Calculated properties

According to hybrid DFT (HSE06), ilmenite-type LiNbO₃ has a calculated max. energy gap near EF of 5.612 eV and a calculated energy gap between occupied and unoccupied states of 5.612 eV. In the lab, LiNbO3 (R3c) shows a band gap of 4.19 eV (ultraviolet reflectivity).
At the hybrid DFT (HSE06) level, TlNiGaF6 (space group P312) shows a calculated max. energy gap near EF of 5.971 eV, a calculated energy gap between occupied and unoccupied states of 5.971 eV and a highest spin moment of any atom of 1.802 Bohr magnetons.
According to DD-PBE0, As substituting for Sb in Y3SbO7 (space group Cmcm) (1 in 4) has a calculated max. energy gap near EF of 5.720 eV and a calculated energy gap between occupied and unoccupied states of 5.720 eV.
According to hybrid DFT (HSE06), a neutral aluminum vacancy (VAl) (site 1 of 6) in monoclinic Al₆AsSb₅ (space group Cm) (48 atoms per supercell) has a calculated max. energy gap near EF of 1.034 eV and a calculated energy gap between occupied and unoccupied states of 0.000 eV.
At the hybrid DFT (HSE06) level, Se substituting for S (site 3 of 4) in HgZn3S4 (space group Pm) (1 in 16) shows a calculated max. energy gap near EF of 2.207 eV and a calculated energy gap between occupied and unoccupied states of 2.207 eV.
According to RS-DDH, a gallium substitutional on aluminum (GaAl) (site 6 of 6) in monoclinic Al₆N₂P₃As (space group Cm) (1 of 18 replaced) has a calculated max. energy gap near EF of 1.375 eV and a calculated energy gap between occupied and unoccupied states of 1.375 eV.
At the DFT-LDA level, a neutral gallium antisite on the arsenic site (GaAs) in orthorhombic Ga₃AlP₂As₂ (space group Cmm2) (32 atoms per supercell) shows a calculated max. energy gap near EF of 0.476 eV and a calculated energy gap between occupied and unoccupied states of 0.000 eV.
At the hybrid DFT (HSE06) level, a silicon substitutional on gallium (SiGa) (site 1 of 4) in rhombohedral Ga₄AlP₃As₂ (space group R3m) (1 of 16 replaced) shows a calculated max. energy gap near EF of 1.668 eV and a calculated energy gap between occupied and unoccupied states of 0.000 eV.
According to LAK, the neutral hydrogen interstitial (Hᵢ) in orthorhombic MgZnGa₂Al₂O₈ (space group Imm2) (28 atoms per supercell) has a calculated max. energy gap near EF of 1.767 eV and a calculated energy gap between occupied and unoccupied states of 1.767 eV.
According to DFT (PBEsol), the neutral lithium interstitial (Liᵢ) in tetragonal HfZr₃O₈ (space group I-42m) (24 atoms per supercell) has a calculated max. energy gap near EF of 3.467 eV and a calculated energy gap between occupied and unoccupied states of 0.068 eV.
At the hybrid DFT (HSE06) level, an arsenic substitutional on phosphorus (AsP) in rhombohedral GaAl₃P₃Sb (space group R3m) (16.7% As doping) shows a calculated max. energy gap near EF of 1.177 eV and a calculated energy gap between occupied and unoccupied states of 1.177 eV.
According to hybrid DFT (HSE06), Y substituting for Sn in pyrite-type SnO2 (space group Pa-3) (1 in 8) has a calculated max. energy gap near EF of 2.537 eV, a net μ_spin per cell of 1 Bohr magnetons and a highest spin moment of any atom of 0.214 Bohr magnetons. Experiment gives SnO2 (P42/mnm) a band gap of 3.7 eV (n-type).
According to DFT (PBEsol), Ca substituting for In (site 1 of 2) in bixbyite In2O3 (space group Ia-3) (1 in 16) has a calculated max. energy gap near EF of 1.258 eV and a calculated energy gap between occupied and unoccupied states of 0.000 eV. In the lab, undoped In2O3 (cubic, Ia-3) shows a band gap of 2.8 eV.
At the r2SCAN0 level, Cd5B3O9F (space group Cm) shows a calculated max. energy gap near EF of 4.510 eV and a calculated energy gap between occupied and unoccupied states of 4.510 eV.
At the DFT (r2SCAN) level, a neutral manganese antisite on the selenium site (MnSe) in trigonal MnNiSe₂O₈ (space group P-3m1) (36 atoms per supercell) (remark: not the ground state; doubtful: the run may have ended in a false, metastable or unconverged electronic or spin state) shows a calculated max. energy gap near EF of 1.269 eV and a calculated energy gap between occupied and unoccupied states of 0.000 eV.
According to r2SCANh, a boron substitutional on carbon (BC) in monoclinic TiC₂O₆ (space group P2₁/c) (25% B doping) (remark: doubtful: it relaxed to a cell whose proportions differ from the given one's by over 8%) has a calculated max. energy gap near EF of 2.276 eV, a calculated energy gap between occupied and unoccupied states of 1.443 eV, a net μ_spin per cell of 1 Bohr magnetons and a highest spin moment of any atom of 0.351 Bohr magnetons.
According to optB88-vdW, a neutral silicon antisite on the tin site (SiSn) (next to 2 Ge and 2 Si) in monoclinic Si₅Ge₃Sn₂ (space group Cm) (30 atoms per supercell) has a calculated max. energy gap near EF of 0.358 eV and a calculated energy gap between occupied and unoccupied states of 0.358 eV.
At the hybrid DFT (HSE06) level, a carbon substitutional on nitrogen (CN) (site 2 of 4) in orthorhombic Ga₂Al₅N₇ (space group Imm2) (2.86% C doping) shows a calculated max. energy gap near EF of 2.373 eV, a calculated energy gap between occupied and unoccupied states of 1.668 eV, a net μ_spin per cell of 1 Bohr magnetons and a highest spin moment of any atom of 0.451 Bohr magnetons.
At the rVV10 level, monoclinic HfI₄ (space group P2/c) shows a calculated max. energy gap near EF of 1.919 eV and a calculated energy gap between occupied and unoccupied states of 1.919 eV.
According to DFT-LDA, a hafnium substitutional on zinc (HfZn) (site 2 of 2) in 4H-ZnS (space group P6₃mc) (1 of 16 replaced) has a calculated max. energy gap near EF of 1.942 eV and a calculated energy gap between occupied and unoccupied states of 0.000 eV. In the lab, undoped ZnS (4H, P63mc) shows a band gap of 3.85 eV.
At the mTASK level, an antimony substitutional on selenium (SbSe) (5-fold site) in monoclinic RbKFe₂Se₄ (space group C2) (1 of 16 replaced) (remark: doubtful) shows a calculated max. energy gap near EF of 0.897 eV.
According to hybrid DFT (HSE06), As substituting for O (next to 1 Sn) in Ruddlesden-Popper Ba2SnO4 (space group I4/mmm) (1 in 20) (remark: doubtful: the run may have ended in a false, metastable or unconverged electronic or spin state) has a calculated max. energy gap near EF of 2.042 eV and a calculated energy gap between occupied and unoccupied states of 0.000 eV.
At the HISS level, orthorhombic Zr₃Ge₂SiN₈ (space group Imm2) shows a calculated max. energy gap near EF of 2.740 eV and a calculated energy gap between occupied and unoccupied states of 2.740 eV.
At the DFT (r2SCAN) level, a neutral P vacancy in Na4Ag2PSb (space group Amm2) (32-atom cell) shows a calculated max. energy gap near EF of 0.666 eV and a calculated energy gap between occupied and unoccupied states of 0.000 eV.